DFT results

Formula & Case & Method & Remark & Result \\
\hline
non-crystalline In–Ga–Zn oxide with [In]:[Ga]:[Zn] = 2:1:1 & In atom (bonded to 5 O; 3.68 Å from the defect) at interstitial H (charge -1; as H on metal; nearest metals Ga at 1.9 Å, In at 2.0 Å, Zn at 2.5 Å, In at 3.0 Å and In at 3.1 Å) & LAK on r²SCAN geometries & such values missed their lab check, which had only other elements; a learned potential made the glass; usually not the lowest form at this charge & indium-115 quadrupolar coupling C_Q -110 MHz \\
amorphous In-Ga-Zn oxide (In:Ga:Zn = 5:1:3) & In atom (bonded to 6 O and 1 H; to 5 O without the defect; 2.06 Å from the defect) at interstitial H (charge -1; as H on metal; nearest metals In at 1.9 Å, In at 2.1 Å, Ga at 2.2 Å, Zn at 3.0 Å and Zn at 3.1 Å) & DFT-r2SCAN & such values missed their lab check, which had only other elements; a learned potential made the glass; usually not the lowest form at this charge & indium-115 quadrupolar coupling C_Q -162 MHz; electric field gradient asymmetry parameter 0.86 \\
amorphous InGaO_x (In/Ga = 2/1) & In atom (bonded to 6 O; 3.35 Å from the defect) at interstitial H (charge -1; as H on metal; nearest metals Ga at 1.8 Å, In at 1.8 Å, In at 2.9 Å, Ga at 3.0 Å and Ga at 3.3 Å) & DFT-r2SCAN & such values missed their lab check, which had only other elements; a learned potential made the glass; usually not the lowest form at this charge & indium-115 quadrupolar coupling C_Q 186 MHz; electric field gradient asymmetry parameter 0.45 \\
amorphous InGaZnO4 & In atom (bonded to 6 O; 3.67 Å from the defect) at an O vacancy (charge +2; the missing O was bonded to 3 In and 1 Zn; nearest metals In at 2.1 Å, Zn at 2.2 Å, In at 2.4 Å, In at 2.9 Å and Ga at 3.0 Å) & LAK on r²SCAN geometries & such values missed their lab check, which had only other elements; a learned potential made the glass & indium-115 quadrupolar coupling C_Q 312 MHz \\